Calculated properties

[r²SCAN] Ti5Si3 (space group P63/mcm), Mg interstitial defect (Mg_i) (remark: not checked against measurements): solution energy (against bulk Mg) = 2.86 eV
[r²SCAN] amorphous In-Ga-Zn-O (In:Ga:Zn = 1:3:2), O atom (neighbours Ga at 1.83 Å (which has 4 O), Ga at 1.83 Å (4 O), Zn at 1.92 Å (4 O)), defect-free quenched configuration #8 (remark: not checked against measurements; a learned potential made the glass): initial-state O 1s binding-energy shift (relative to its element's mean in the defect-free film) = -0.03 eV
[r²SCAN on r²SCAN+rVV10 geometries] Ta3N5 glass, reaction Ta-N + HBr → Ta-Br + H-N of one molecule with one Ta-N bond, one bond chosen as representative, 2.18 Å long, coordination 6 N at the attacked Ta and 3 Ta at the leaving N, angles to the bond at that N 92° and 95° (remark: the same calculation in r2SCAN+rVV10 missed its lab check on reaction energies; a learned potential made the glass; other bonds change too; the search is unsure in glasses with a metal; the molecule falls apart with no barrier; the attacked bond doesn't fully break; the energy may include a settling of the glass): reaction energy (from the free gas and the empty glass, negative if favourable) = 2.61 eV
[RPBE//r²SCAN+rVV10] Au(111) + 13.7 Cl/nm² (adsorbed on the bare surface), removal of one surface atom as AuCl2(g), in-plane supercell area: 0.87 nm2 (remark: not checked against measurements; a rebuilt layer, which a real surface needn't reach; an upper bound): removal energy (at the easiest site found, with any ligands taken from the surface) = 0.60 eV
[PBEsol on HSE06 geometries] monoclinic HfO2 (space group P21/c), Sc on Hf's site next to interstitial Cu, charge -1, spin 1/2, about C1 symmetry, nucleus: Hf with 7 O at 2.08 to 2.26 Å and 1 Cu at 2.68 Å, 2.68 Å from the atom with the most spin (remark: this charge is never the stable one): net spin on the atom (in its Voronoi cell) = 0.087 electrons
[rev-vdW-DF2] inward diffusion of O at the stepped Ir(211) surface, the most weakly bound atom of an adsorbed layer of 15.1 O atoms/nm² (11 per cell), with the others left on the surface, from its most stable site on the surface to that up to 2.15 Å deep (remark: not checked against measurements): overall barrier (without zero-point energy) = 2.37 eV, zero-point correction to the barrier = -0.02 eV, rate prefactor (300 °C) = 5.9e+12 s⁻¹
[ωB97M-V/C-PCM//B3LYP-D4] breaking of the Hf-O bond by HCl(aq) in hafnium silicate modeled as the cluster Hf(OSiH3)2(OH)-OSiH3, explicit solvation by 3 extra waters, 1 molar etchant in preassociated form, bond from metal to entering group formed first (remark: this method missed its lab check; includes the metal's uptake of water; the metal may hold too few waters; forms with a further bridge, which can be much lower, were left out): Gibbs energy of the reactant complex relative to the separated reactants (25 °C) = -101.5 kJ/mol, Gibbs energy of the first transition state relative to the separated reactants (Hf-Cl forms, 25 °C) = -66.5 kJ/mol, Gibbs energy of the first intermediate relative to the separated reactants (with the bond whole and a new group other than water on the metal, 25 °C) = -111.0 kJ/mol, Gibbs energy of the second transition state relative to the separated reactants (2 H transfers, 25 °C) = -64.8 kJ/mol, Gibbs energy of the second intermediate relative to the separated reactants (with the bond whole and a new group other than water on the metal, 25 °C) = -72.6 kJ/mol, Gibbs energy of the third transition state relative to the separated reactants (Hf-O breaks, 25 °C) = -50.8 kJ/mol
[PBE0-D3(BJ)//ωB97X-D3(BJ)] reactant adduct of the vapor-phase abstraction step Ga(C2H5)3 + Br → Ga(C2H4)(C2H5)2 + HBr, in the doublet electronic state (remark: not checked against measurements): enthalpy at 298 K relative to the separated reactants = -162.2 kJ/mol